First-principles data

| Compound | Symmetry | Case | Theory | Remark | Result |
|---|---|---|---|---|---|
| an O vacancy with added F near the interface of amorphous HfO2 on amorphous SiO2 | - | 0.3 Å into the amorphous HfO2 from interface 1 | DFT-r2SCAN | one site in one model; a lower structure may be missing; its depth differs with its charge; not checked against measurements | energy of reaction for passivation, atoms referenced to F<sub>2</sub> molecules, Fermi energy at midgap of a-HfO<sub>2</sub> (negative = exothermic) -5.35 eV; E<sub>reaction</sub> (passivation by HF, −1/2 H<sub>2</sub>) at E<sub>F</sub> = E<sub>midgap</sub> of a-HfO<sub>2</sub>, negative for exothermic -2.53 eV |
| gas-phase reaction AsH2(OH) → AsH2 + OH | - | - | PBE0-D3(BJ) | not checked against measurements | bond dissociation energy at 298 K (as an enthalpy) 313.0 kJ mol⁻¹; reaction entropy at 298 K and 1 bar 146 J/(mol K) |
| the gas-phase reaction Se(NEtMe)2 → Se(NHMe)(NEtMe) + C2H4 | - | - | CCSD(T)//PBE0-D3(BJ) | not checked against measurements | enthalpy of reaction at 298 K 79.6 kJ mol⁻¹ |
| the reaction Me-amd* + HI* → HMe-amd* + I* on Cu(111) | - | HMe-amd: N,N'-dimethylacetamidine, Me-amd: N,N'-dimethylacetamidinate | harmonic transition-state theory on RPBE//rev-vdW-DF2 | probably too high; no saddle, as the path falls straight to the products | log₁₀(k<sub>1</sub>/s⁻¹), forward step, per site with θ = 1 for each adsorbed reactant, T = 200 °C 12.8; log₁₀(k<sub>1</sub>/s⁻¹), forward step, per site with θ = 1 for each adsorbed reactant, T = 300 °C 12.7; log₁₀(k<sub>1</sub>/s⁻¹), forward step, per site with θ = 1 for each adsorbed reactant, T = 400 °C 12.7; log10 k<sub>b</sub> (s⁻¹ per site, unit coverages) at 300 °C 0.0 |
| neutral He atom interacting with a neutral Ni atom in vacuum | - | lowest electronic state found | scalar-relativistic r2SCAN | - | energy of the HOMO with the atoms 1.2 Å apart -3.65 eV; energy of the HOMO with the atoms 1.3 Å apart -3.63 eV; energy of the HOMO with the atoms 1.4 Å apart -3.62 eV; energy of the HOMO with the atoms 1.5 Å apart -4.55 eV; energy of the HOMO with the atoms 1.6 Å apart -4.54 eV; energy of the HOMO with the atoms 1.8 Å apart -4.46 eV |
| clean molybdenum (110) surface | - | ordered monolayer of the carboxylic acid C13H10O2 (R-COOH → RCOO* + ½ H2, R = biphenyl-4-yl) | r2SCAN+rVV10 on rev-vdW-DF2 geometries | this kind of calculation missed its lab check; at one density or more, a carboxylate has bent over, and binds through its carbon too | SAM packing density with the lowest energy per adsorbate (3.58 vs 4.09 vs 4.77) 3.58 molecules/nm² |
| cubic-phase TaN (100) surface, bare before adsorption, with 20.8 × 10¹⁴ Cl atoms/cm² adsorbed | - | reaction 1/2 Cl2(g) → Cl(surface), 0.77 nm² cell | RPBE//r2SCAN+rVV10 | not checked against measurements; a rebuilt layer, which a real surface needn't reach; r2SCAN+rVV10's magnetism here may be an artefact; the slab may be too thin; the starting surface has a lower form | ΔE<sub>r</sub> averaged over coverage from 0 to this value -1.72 eV; mean differential reaction energy over the coverage step from 15.6 per nm² to this coverage -1.23 eV |
| O vacancy with added N near the amorphous Al<sub>2</sub>O<sub>3</sub>/amorphous InGaZnO<sub>4</sub> interface | - | 1.5 Å into the amorphous InGaZnO4 from interface 1 | DFT-HSE06 | one site in one model | total spin moment in charge state -1 0.00 Bohr magnetons; shortest bond distance from the N atom, to a neighbouring Ga, charge state -1 1.896 Å; IAO atomic charge of N for the defect in charge state -1 -0.93 e |
| low-density amorphous InGaZnO<sub>4</sub> (4.75 g/cm³) | - | 24 Ga atoms, defect-free, quenched sample 8 | r2SCAN with semicore states | such values missed their lab check; a learned potential made the glass | mean absolute C_Q(⁷¹Ga) (all sites) 19.1 MHz; magnitude of the ⁷¹Ga quadrupole coupling constant C_Q averaged over the 23 atoms with 4 O nearest neighbors 18.8 MHz |
| near-interface Si dangling bond with three C neighbours at nitrided SiO<sub>2</sub> on the (0001) and (000-1) faces of 4H-SiC | - | 0.7 Å into the 4H-SiC from interface 1, the Si face, (0001), of 4H-SiC against nitrided SiO2, total charge 0, reaction: Si• + H2 → Si-H + H | r2SCAN+rVV10 | one path at one site in one model; the end was held apart, and is no minimum; the same calculation in HSE06 missed its lab check | final-state energy, E<sub>FS</sub>, with the bare neutral dangling bond and H<sub>2</sub> in the gas phase as the energy zero 0.64 eV |
| the reaction H2* → 2 H* on Ru(0001) precovered with 1.9 dmpd per nm² | - | 1.59 nm² cell, dmpd: 2,4-dimethylpentadienyl | r2SCAN+rVV10//rev-vdW-DF2 | the same calculation in rev-vdW-DF2 missed its lab check on clean surfaces' barriers; an adsorbed state may be short-lived | E<sub>a</sub> from the adsorbed reactant 0.00 eV |
| AsGa | - | point defect W<sub>Ga</sub>, charge +1, 2 unpaired electrons | DFT-r2SCAN | - | diagonal element of the isotropic on-site force-constant matrix of W 17.2 eV/Å² |
| the aqueous cleavage of the Zn-O bond of Zn(OH)(H2O)2-OIn(OH)2(H2O) (a cluster model of an oxide of In, Ga, Zn or Sn, such as IGZO or ITO) by water | - | 3 further explicit waters, in pure water, hydrolysis | r2SCAN-D4/SMD//B3LYP-D4 | this method missed its lab check; the change with temperature is unreliable; the metal has fewer neighbors than in many solids, so may react far more easily than its film; the metal may hold too few waters; ωB97M-V's barriers on metals are below measured ones; forms with a further bridge, which can be much lower, were left out | log₁₀(k<sub>TST</sub>/s⁻¹) per bond (pure H₂O, 80 °C) 7.5; log₁₀(k<sub>TST</sub>/s⁻¹) per bond (pure H₂O, 160 °C) 7.4 |
| amorphous In-Ga-Zn-O (In:Ga:Zn = 3:1:2) | - | In atom (bonded to 6 O; 3.74 Å from the defect) at an O vacancy (charge 0; the missing O was bonded to 1 In, 2 Ga and 1 Zn; nearest metals In at 1.7 Å, Ga at 2.0 Å, Zn at 2.1 Å, Ga at 2.2 Å and In at 3.7 Å) | DFT-r2SCAN | such values missed their lab check, which had only other elements; a learned potential made the glass; it may ionize in a larger cell; the sign means little, as η is near 1 | quadrupole coupling constant C_Q of ¹¹⁵In 113 MHz; quadrupolar asymmetry parameter η<sub>Q</sub> 0.95 |
| loss of one Cl atom from adsorbed SiCl2CH3 to the Ni/Si-terminated NiSi(111) surface, leaving SiClCH3* and Cl* | - | - | harmonic transition-state theory on r2SCAN+rVV10//rev-vdW-DF2 | the same calculation in rev-vdW-DF2 missed its lab check on barriers | log10 of the forward rate constant in s⁻¹ at 200 °C 10.5; log10 of the forward rate constant in s⁻¹ at 300 °C 10.9; log10 of the forward rate constant in s⁻¹ at 400 °C 11.2; log10 k<sub>b</sub> (s⁻¹ per site, unit coverages) at 300 °C 5.4 |
| rock salt AlN with Mg on 16.7% of the cation sites and Hf on 16.7% of the cation sites | - | stress-free, one quasi-random Al32Mg8Hf8N48 cell | HSE06 on r2SCAN+rVV10 geometries | not checked against measurements | VBO vs. wurtzite phase, anion-site alignment 0.15 eV; E<sub>CBM</sub> − E<sub>CBM</sub>(wurtzite), aligned at the anions -0.37 eV |
| bare wurtzite ZnO(10-10) | - | 1.34 nm² cell | r2SCAN+rVV10 | - | vacuum-referenced valence-band maximum (VBM) of the slab -5.91 eV; conduction band minimum of the slab relative to vacuum -4.65 eV |
| the reaction IrO(hfac)* → Ir(hfac)* + O* on Ir(211) | - | hfac: hexafluoroacetylacetonate | harmonic transition-state theory on RPBE//rev-vdW-DF2 | - | log10 of the forward rate constant in s⁻¹ at 200 °C 3.7; log10 of the forward rate constant in s⁻¹ at 300 °C 5.1; log10 of the forward rate constant in s⁻¹ at 400 °C 6.1; log10 k<sub>b</sub> (s⁻¹ per site, unit coverages) at 300 °C 0.0 |
| Σ7 (21-30) twin boundary in WC-type MoP | - | - | PBEsol + Landauer transport | the same calculation in r2SCAN missed its lab check on pure metals' clean boundaries | resistance–area product (RA) 2.52 fΩ m²; average electron reflection coefficient 61.0 %; Landauer conductance per unit area 0.2420 ×10¹⁵ S/m² |
| gas-phase dissociative electron attachment e⁻ + GeMe(OMe) → GeMe⁻ + OCH3 | - | - | ωB97M-V//ωB97X-D3(BJ) | not checked against measurements | 0 K thermochemical threshold energy 3.10 eV |
| θ-Al<sub>2</sub>Cu | - | point defect Al<sub>Cu</sub> | DFT-PBEsol | not checked against measurements | change in defect formation energy at -1.5% volumetric strain under hydrostatic deformation 81 meV; change in defect formation energy at +1.5% volumetric strain under hydrostatic deformation -79 meV; formation energy relative to the unstrained crystal at -2% biaxial strain in the (001) plane 171 meV; formation energy relative to the unstrained crystal at +2% biaxial strain in the (001) plane -111 meV; change in defect formation energy at -1% strain under uniaxial stress along [100] 22 meV; change in defect formation energy at +1% strain under uniaxial stress along [100] -16 meV |
| bare monoclinic ZrO2(-111) | - | surface O atom (bonded to 2 Zr, and to Si of the adsorbate; 0.1 Å above the adsorbate-free surface's top heavy atom) beside reacted trisilylamine (split into SiH3 (on O) and H6NSi2 (on Zr)), coverage 0.75 per nm² | PBEsol ΔSCF on r2SCAN+rVV10 geometries | its lab check passed, but had no case like this; other products may be lower | oxygen 1s ionisation energy referred to the adsorbate-free surface's vacuum level after calibration against a single measured line 536.36 eV; O 1s CLS relative to the substrate component 1.02 eV |
| biaxially strained Cl-covered Si(001)-(2×1), ε = +1.5% | - | reaction H(g) + Cl* → HCl(g) (abstraction by a radical) at a surface Si atom, 2.44 nm² cell | HSE06-D3(BJ)//r2SCAN+rVV10 with a ωB97M-V cluster correction | r2SCAN+rVV10 missed its lab check on barriers | E<sub>a</sub> (relative to the adsorbed state) 0.50 eV; saddle-point energy relative to the separated reactants 0.52 eV; E<sub>b</sub>,rev referenced to the adsorbed products 0.96 eV; max(E<sub>j</sub> − E<sub>i</sub>) over all states i and later states j of the reaction path, including the desorbed state 0.52 eV |
| B-substituted wurtzite AlN (8.33% of all cation sites) with neighboring c-plane cation layers filled one by one | - | stress-free, Al44B4N48 cell | r2SCAN+rVV10 | this method missed its lab check | ε<sub>∞</sub> perpendicular to c 4.28; electronic dielectric constant along [0001] 4.43 |
| alpha-quartz SiO2 | P3221 | N on O's site next to P on Si's site, charge -1, spin 1/2, about C1 symmetry, nucleus: O with 1 Si at 1.60 Å and 1 P at 1.79 Å, 1.79 Å from the atom with the most spin | PBEsol on HSE06 geometries | this charge is never the stable one | Fermi contact hyperfine coupling a<sub>iso</sub> of ¹⁷O -110 MHz; b(¹⁷O) in A∥ = a + 2b -29.8 MHz; ¹⁷O nuclear quadrupole coupling e²Qq/h -5.07 MHz; site spin magnetisation (Voronoi-cell integration) 0.190 electrons |
| electron-induced dipolar dissociation of gaseous IrH(PF<sub>3</sub>)<sub>4</sub> into IrH(PF<sub>3</sub>)<sub>3</sub>⁺ and PF<sub>3</sub>⁻ | - | - | PBE0-D3(BJ)//ωB97X-D3(BJ) | not checked against measurements | 0 K thermochemical threshold energy 10.46 eV |
| gaseous SbH2(SiMe3) | - | name: dihydrido(trimethylsilyl)antimony | binary-encounter-Bethe (BEB) theory on Hartree-Fock orbitals with an ωB97M-V threshold | not checked against measurements | total electron-impact ionization cross section at 10 eV 0.488 Å²; total electron-impact ionization cross section at 12 eV 1.35 Å²; total electron-impact ionization cross section at 15 eV 3.43 Å²; total electron-impact ionization cross section at 20 eV 7.70 Å²; total electron-impact ionization cross section at 30 eV 13.3 Å²; total electron-impact ionization cross section at 50 eV 17.2 Å² |
| amorphous Si3N4 with 4.3 NH2 and 4.3 NH per nm² | - | etch step (*N)3SiF + HF(g) + NH3(g) → (*N)2SiF2 + *NH + NH3(g) (HF breaking the Si-N back bond, with NH3 as the proton's relay), at the Si that starts bonded to F at 1.60, N at 1.73, N at 1.76 and N at 1.78 Å, whose 1.73 Å bond breaks, 1.16 nm² cell | r2SCAN+rVV10 | not checked against measurements; a better way to the gas may need less; its edge-sharing tetrahedra may be unusually reactive; one patch of a glass that a learned potential made; one site of one small amorphous model; other bonds change too; the surface is metastable, as it has a lower form | energy required to desorb the volatile reaction product 0.47 eV |
| Cu2O(100) with 5.6 bridging OH per nm² (a model of copper's native oxide) | - | reaction O-H* + Ru(EtCp)2 → O-Ru(EtCp)* + EtCpH (Ru(EtCp)2 = bis(ethylcyclopentadienyl)ruthenium), 1.43 nm² cell | r2SCAN+rVV10 | - | H–C separation at the saddle point for the bond that forms 1.35 Å; Ru–O separation at the saddle point for the bond that forms 2.21 Å; d<sub>TS</sub>(O–H) of the bond cleaved in the reaction 1.25 Å; lower limit of the transition-state imaginary frequency 1175 1/cm |
| Bi substituting for Se in free-standing monolayer 1T-PtSe<sub>2</sub> | - | - | DFT-HSE06 | such sites, shapes and spins missed their lab check | total spin magnetisation (q = +1) 2 Bohr magnetons; shortest Bi–Pt bond length, charge state +1 2.75 Å; q<sub>Bader</sub>(Bi), charge state +1 0.82 e; total spin magnetisation (q = 0) 1 Bohr magnetons; shortest Bi–Pt bond length, charge state 0 2.69 Å; q<sub>Bader</sub>(Bi), charge state 0 0.76 e |
| the gas-phase insertion Co(tmeda)Cl2 + SiCl2 → Co(SiCl3)(tmeda)Cl | - | tmeda: tetramethylethylenediamine | ωB97X-D3(BJ) | - | entropy of reaction at 298 K and 1 bar -176.7 J/(mol K); ZPE correction to ΔH<sub>rxn</sub> 6.0 kJ mol⁻¹ |
| beta-Ga<sub>2</sub>O<sub>3</sub> | - | point defect Li<sub>i</sub>, in its lowest form at each charge | DFT-r2SCAN | not checked against measurements | min eig(P<sub>ij</sub>), elastic dipole tensor, q = +1, E<sub>F</sub> − E<sub>VBM</sub> = 0 (positive for expansion) 1.3 eV; middle principal elastic dipole moment at charge +1, Fermi level at VBM (sign convention: positive expands the crystal) 5.0 eV; P<sub>1</sub> in the +1 charge state for E<sub>F</sub> = E<sub>v</sub> (elastic dipole principal values ordered P<sub>1</sub> ≥ P<sub>2</sub> ≥ P<sub>3</sub>, positive for dilatation of the crystal) 11.0 eV |